β-brass (CuZn) was studied in DFT (LDA), where its density of states within about 0.2 eV of the Fermi energy equals 0.243 states/eV per atom and its average band velocity magnitude at EF equals 13.60 10⁵ m/s.
Within DFT-PBE, the (110) tetragonal NbRu2Al surface in P4/mmm (4.4 Å film) is found to have an avg. NN distance rNN of 2.578 Å, a vertical distance between the film's topmost and bottommost nuclei of 2.322 Å and a smallest interatomic separation of 2.568 Å.
rhombohedral ordered In0.5Ga0.5ScO3 in R3 was studied in DFT-PBEsol, where its mass density equals 5.404 g/cc, its avg. NN distance rNN equals 2.017 Å, its lattice parameter along the a axis equals 5.272 Å, its lattice constant c equals 14.18 Å and its average distance from Sc to its 6 nearest neighbors equals 2.120 Å.
Within DFT-PBEsol, the (010) orthorhombic TaW surface in Cmmm (11.4 Å film) is found to have an E_vac − EF of 4.9 eV.